Crystal; Symmetry; System; Method; Mean outward relaxation of the nearest neighbours around the defect [angstrom]; Largest host-atom relaxation distance [angstrom]
In2PSb; P1; neutral P-on-Sb antisite (site 2 of 2), 36-atom cell; r2SCAN; -0.202; 0.204
PbCdSn2Te4; P2/m; neutral point defect V_Te (next to 1 Cd, 2 Pb and 3 Sn), 32-atom supercell; r2SCAN; -0.072; 0.452
ordered Si2.5Sn1.5C; Cm; neutral point defect Sn_Si (next to 3 Si and 1 Sn), 30-atom supercell; r2SCAN; 0.202; 0.296
Mg9In4; I4/m; neutral point defect V_Mg (site 1 of 3), 39-atom supercell; r2SCAN; -0.041; 0.069